DFT results

formula  space group  method  energy of mixing from GaBP2 and GaBSb2 in the P-4m2 structure [meV/atom]
GaBSbP  I212121  DFT-PBE  32.78
orthorhombic Ga<sub>2</sub>B<sub>2</sub>SbP<sub>3</sub>  Fmm2  DFT-PBE  50.92